DFT results

compound	space group	method	result
CuZn5	Amm2	DFT-r2SCAN	V$_{zz}$ at the Cu nucleus -1.14 ×10²¹ V/m²; asymmetry parameter of the electric field gradient at Cu 0.11; Cu quadrupolar coupling constant C$_{Q}$ (absolute value) 6.06 MHz; position of the highest-frequency peak in the copper NQR spectrum 3.04 MHz
RhCaPN	P4/nmm	DFT-r2SCAN	V$_{zz}$ at the Ca nucleus -2.57 ×10²¹ V/m²; asymmetry parameter of the electric field gradient at Ca 0.00; Ca quadrupolar coupling constant C$_{Q}$ (absolute value) 2.54 MHz; position of the highest-frequency peak in the calcium NQR spectrum 0.544 MHz; V$_{zz}$ at the Rh nucleus 0.61 ×10²¹ V/m²; asymmetry parameter of the electric field gradient at Rh 0.00
In$_{2}$AgSr$_{8}$	C2/m	DFT-r2SCAN	V$_{zz}$ at the Ag nucleus -2.23 ×10²¹ V/m²; asymmetry parameter of the electric field gradient at Ag 0.93; V$_{zz}$ at the In nucleus -8.31 ×10²¹ V/m²; asymmetry parameter of the electric field gradient at In 0.53; In quadrupolar coupling constant C$_{Q}$ (absolute value) 155 MHz; position of the highest-frequency peak in the indium NQR spectrum 25.3 MHz
CoLaS$_{3}$	Pnma	DFT-r2SCAN	V$_{zz}$ at the La nucleus -5.00 ×10²¹ V/m²; asymmetry parameter of the electric field gradient at La 0.55; La quadrupolar coupling constant C$_{Q}$ (absolute value) 24.9 MHz; position of the highest-frequency peak in the lanthanum NQR spectrum 5.16 MHz; V$_{zz}$ at the Co nucleus -2.73 ×10²¹ V/m²; asymmetry parameter of the electric field gradient at Co 0.73
SrCa4(PO4)3F	P63	DFT-r2SCAN	V$_{zz}$ at the F nucleus -1.94 ×10²¹ V/m²; asymmetry parameter of the electric field gradient at F 0.00
AlNi$_{4}$Zr	F$\bar{4}$3m	DFT-r2SCAN	V$_{zz}$ at the Zr nucleus 0.00 ×10²¹ V/m²; V$_{zz}$ at the Ni nucleus -4.50 ×10²¹ V/m²; asymmetry parameter of the electric field gradient at Ni 0.00; Ni quadrupolar coupling constant C$_{Q}$ (absolute value) 17.6 MHz; position of the highest-frequency peak in the nickel NQR spectrum 8.82 MHz; V$_{zz}$ at the Al nucleus 0.00 ×10²¹ V/m²
Au$_{2}$AgPt	Cmmm	DFT-r2SCAN	V$_{zz}$ at the Ag nucleus -3.56 ×10²¹ V/m²; asymmetry parameter of the electric field gradient at Ag 0.86
CuAgLiCl$_{4}$	Imma	r2SCAN+U	V$_{zz}$ at the Cu nucleus 16.8 ×10²¹ V/m²; asymmetry parameter of the electric field gradient at Cu 0.15; Cu quadrupolar coupling constant C$_{Q}$ (absolute value) 89.1 MHz; position of the highest-frequency peak in the copper NQR spectrum 44.7 MHz
In$_{2}$Mg$_{5}$Ca	Immm	DFT-r2SCAN	V$_{zz}$ at the Ca nucleus 1.60 ×10²¹ V/m²; asymmetry parameter of the electric field gradient at Ca 0.20; Ca quadrupolar coupling constant C$_{Q}$ (absolute value) 1.58 MHz; position of the highest-frequency peak in the calcium NQR spectrum 0.337 MHz; V$_{zz}$ at the In nucleus 12.6 ×10²¹ V/m²; asymmetry parameter of the electric field gradient at In 0.09
Fe$_{2}$SrB$_{6}$	Immm	DFT-r2SCAN	V$_{zz}$ at the Sr nucleus 7.70 ×10²¹ V/m²; asymmetry parameter of the electric field gradient at Sr 0.42; Sr quadrupolar coupling constant C$_{Q}$ (absolute value) 56.8 MHz; position of the highest-frequency peak in the strontium NQR spectrum 9.33 MHz; V$_{zz}$ at the Fe nucleus -5.07 ×10²¹ V/m²; asymmetry parameter of the electric field gradient at Fe 0.57
CmH$_{2}$Cl	P$\bar{3}$m1	r2SCAN+rVV10	V$_{zz}$ at the Cl nucleus -0.195 ×10²¹ V/m²; asymmetry parameter of the electric field gradient at Cl 0.31; Cl quadrupolar coupling constant C$_{Q}$ (absolute value) 0.385 MHz; position of the highest-frequency peak in the chlorine NQR spectrum 0.196 MHz
GaMnNb	Imma	DFT-r2SCAN	V$_{zz}$ at the Nb nucleus -1.11 ×10²¹ V/m²; asymmetry parameter of the electric field gradient at Nb 0.66; Nb quadrupolar coupling constant C$_{Q}$ (absolute value) 8.57 MHz; position of the highest-frequency peak in the niobium NQR spectrum 1.38 MHz; V$_{zz}$ at the Mn nucleus 1.55 ×10²¹ V/m²; asymmetry parameter of the electric field gradient at Mn 0.07
ZnBa$_{2}$O$_{2}$F$_{2}$	I4/mmm	DFT-r2SCAN	V$_{zz}$ at the F nucleus 0.121 ×10²¹ V/m²; asymmetry parameter of the electric field gradient at F 0.00
PbK$_{2}$S$_{2}$	P2$_{1}$/c	r2SCAN+rVV10	V$_{zz}$ at the Pb nucleus -23.1 ×10²¹ V/m²; asymmetry parameter of the electric field gradient at Pb 0.44
ReBe2	P63/mmc	DFT-r2SCAN	V$_{zz}$ at the Re nucleus -3.37 ×10²¹ V/m²; asymmetry parameter of the electric field gradient at Re 0.00; Re quadrupolar coupling constant C$_{Q}$ (absolute value) 158 MHz; position of the highest-frequency peak in the rhenium NQR spectrum 47.4 MHz
V$_{2}$TaP	Cmcm	DFT-r2SCAN	V$_{zz}$ at the Ta nucleus -9.59 ×10²¹ V/m²; asymmetry parameter of the electric field gradient at Ta 0.19; Ta quadrupolar coupling constant C$_{Q}$ (absolute value) 735 MHz; position of the highest-frequency peak in the tantalum NQR spectrum 157 MHz; V$_{zz}$ at the V nucleus -2.52 ×10²¹ V/m²; asymmetry parameter of the electric field gradient at V 0.42